Computed values

Within EAM (force field), ZrTiAg (P4/mmm) is found to have a shear modulus (Hill average) of 29.68 GPa, a Young's modulus (Hill average) of 81.40 GPa, an elastic constant C11 of 150.5 GPa, an elastic constant C12 of 69.89 GPa, an elastic constant C13 of 98.77 GPa and an elastic constant C33 of 112.5 GPa. orthorhombic Al-Rh-Ga compound Al$_3$RhGa$_2$ (Immm) was studied in hybrid DFT (HSE06), where its volume equals 16.1 Å³ per atom. Within SevenNet-0 (machine-learned potential), cubic Sc-Au-Al compound ScAu$_4$Al (F$\bar{4}$3m) is found to have a volume of 19.3 Å³ per atom. tetragonal Ta-Pd compound TaPd (P4/nmm) (-1.6% axial strain in the [100] direction) was studied in HISS, where its volume equals 16.2 Å³ per atom. Within hybrid DFT (HSE06), La2Sc2Ge2N (I4/mmm) is found to have a formation energy of -1.31 eV per atom. Within DFT (r2SCAN), Cd2AgSn (F-43m) is found to have a volume of 22.3 Å³ per atom. rhombohedral ordered LaAs$_{0.5}$Sb$_{0.5}$ (R$\bar{3}$m) was studied in DFT (LDA), where its computed band gap equals 0.00 eV. Hf3Sc3Ru4Ga2 (I4/mmm) was studied in OFR2, where its volume equals 16.9 Å³ per atom. rhombohedral MgCd$_3$S$_2$Se$_2$ (R3m) (under 4.5 GPa pressure) was studied in PBEsol+D3(BJ), where its computed band gap equals 0.86 eV. Within TPSS, tetragonal Al-Zr-Ti compound AlZr$_2$Ti (P4/mmm) (at the lattice parameters of MgZr$_2$Ti) is found to have a density of states within about 0.2 eV of the Fermi level of 1.227 states/eV per atom and a mean Fermi velocity of 2.460 10⁵ m/s. tetragonal Zr$_2$PbAsTe$_2$ (P$\bar{4}$m2) was studied in r²SCAN+D3(BJ), where its lowest optical phonon at the zone centre (negative if imaginary) equals 66.40 cm⁻¹. tetragonal Zn$_2$GeSiN$_4$ (I$\bar{4}$) was studied in GAM, where its volume equals 11.3 Å³ per atom.